Computed values

When Ru$_3$MgY$_2$ in P6$_3$/mmc is calculated with DFT-r2SCAN, the interband ε2 (3 eV) is 16 and the interband ε2 (5 eV) is 7.2.

When BaCd2O3 in Pmmn is calculated with DFT-r2SCAN, the energy above hull is 18 meV/atom, the cohesive energy is 3.89 eV/atom and the density is 7.07 g/cm³.

When PuCrGa$_2$O$_8$ in Cmmm is calculated with r2SCAN+U, the electrons per atom (filled shells, Pu 6d) is 1.5, the band centre from the valence band top (filled shells, Pu 6d) is -4.42 eV, the electrons per atom (filled shells, Pu 5f) is 4.7, the band centre from the valence band top (filled shells, Pu 5f) is -2.21 eV, the electrons per atom (filled shells, O 2p) is 4.7 and the band centre from the valence band top (filled shells, O 2p) is -3.23 eV.

We ran r2SCAN+rVV10 on Zn$_2$CuIrBa$_4$ in P$\bar{6}$m2 and found that its field gradient Vzz (Cu) is 4.90 ×10²¹ V/m², its field gradient's asymmetry (Cu) is 0.00, its quadrupole coupling size (Cu) is 26.1 MHz and its highest NQR line (Cu) is 13.0 MHz.

When beta-GeBr$_4$ is calculated with r2SCAN+rVV10, the energy above hull is 0.0 meV/atom, the cohesive energy is 2.67 eV/atom and the density is 3.90 g/cm³.

We ran r2SCAN+rVV10 on InCe$_3$Tl$_3$S$_8$ in R$\bar{3}$m and found that its field gradient Vzz (Tl) is -8.29 ×10²¹ V/m², its field gradient's asymmetry (Tl) is 0.17, its field gradient Vzz (In) is 0.14 ×10²¹ V/m², its field gradient's asymmetry (In) is 0.00, its quadrupole coupling size (In) is 2.68 MHz and its highest NQR line (In) is 0.447 MHz.

We ran DFT-r2SCAN on NiCaH$_3$ in Pm$\bar{3}$m and found that its mean Bader charge (Ca) is 1.43 e, its mean Bader charge (Ni) is 0.00 e and its mean Bader charge (H) is -0.48 e.

We ran DFT-r2SCAN on Ga$_2$Zn$_7$Ag$_2$ in C2/m and found that its nearest neighbours (Zn–Ga) is 2.60 Å, its nearest neighbours (Zn–Zn) is 2.60 Å and its nearest neighbours (Ag–Zn) is 2.64 Å.